[DFT (PBEsol)] β-Ti3Au (Pm-3n), Cu substituting for Au, 1 in 8: density of states within about 0.4 eV of the Fermi level = 1.115 states/eV per atom
[DFT (PBE)] TiTaSi2(11-20) slab (R-3m), 3.6 Å film: density of states within about 0.2 eV of the Fermi level = 0.627 states/eV per atom
[revPBE+D3(BJ)] Cd2SSe(11-20) slab (P3m1), 6.4 Å film: calculated smallest direct gap = 1.940 eV
[DFT (PBE)] SnGeSi6C8 (Cm): mean distance from Sn to its 4 nearest neighbours = 2.097 Å, mean distance from Ge to its 4 nearest neighbours = 1.970 Å
[DFT (PBE)] GaAlO3 (R32): volume = 9.4 Å³/atom
[B3LYP] SiGeN2O (Cc) (remark: doubtful: it includes the strain energy of another functional's geometry): energy of mixing from Ge2N2O and Si2N2O in the Imm2 structure = 6.210 meV/atom
[DFT-LDA] CuPt-ordered In2PAs(11-20) slab (R3m), 8.4 Å film: electron affinity = 4.13 eV
[MACE-MPA-0 (machine-learned potential)] IrNiSi2 (Pmc2_1): lowest optical phonon at the zone centre (negative if imaginary) = 89.17 cm⁻¹
[PET-MAD-S 1.6 (machine-learned potential)] TiRuIrAl (P4mm): shear modulus (Hill average) = 114.8 GPa, Young's modulus (Hill average) = 289.1 GPa, elastic constant C11 = 366.9 GPa, elastic constant C12 = 138.1 GPa, elastic constant C13 = 97.75 GPa, elastic constant C33 = 398.1 GPa
[DFT (PBEsol)] TiNbSi2 (Immm), (010) surface, 8.9 Å film: density of states within about 0.2 eV of the Fermi level = 0.645 states/eV per atom
[DFT (PBEsol)] Pt3Ge2 (Cmcm), Bi-on-Ge substitution (Bi_Ge) (7-fold site), 25% Bi (remark: doubtful): lattice constant a = 3.473 Å
[HSE06@PBE] MgZnCl4 (C2/m), ultrathin sheet, 2 layers: ionization energy = 8.95 eV